First-principles data

Q: What does rSCAN give for CuGaAsCl in No. 24?
A: The hole mass (harmonic mean over directions) is 0.869 m_e.

Q: What does vdW-DF-C09 give for Sc₂Ge₂Te₅ in No. 164?
A: The hole mass (harmonic mean over directions) is 0.766 m_e.

Q: What does PBE give for InAl7N8 in P3m1 (on the lattice of GaAl7N8)?
A: The hole mass (harmonic mean over directions) is 0.859 m_e.

Task: estimate the PBEsol result for a two-dimensional structure of MoSe₂ (uniaxially strained in-plane by +2.4%, normal to a shortest lattice vector, remaining dimensions unchanged).
Answer: hole mass (harmonic mean over directions) 0.617 m_e, energy relative to the unstrained cell 6.153 meV/atom and uniaxial stress, positive in tension 2.637 N/m

Task: estimate the PBE+D3(BJ) result for α-LiAlO₂ (under 12 GPa).
Answer: hole mass (harmonic mean over directions) 1.692 m_e

Q: What does PBEsol give for wurtzite MgSe in P63mc (+3.6% shear strain between [0001] and [11-20])?
A: The hole mass (harmonic mean over directions) is 0.524 m_e, the energy relative to the unstrained cell is 1.449 meV/atom and the shear stress is 0.494 GPa.

Q: What does r2SCAN give for ZrSiC₂ in No. 8?
A: The hole mass (harmonic mean over directions) is 1.723 m_e.

Q: What does LDA give for ordered In₀.₁₂₅Ga₀.₃₇₅Al₀.₅N in No. 8?
A: The hole mass (harmonic mean over directions) is 0.767 m_e.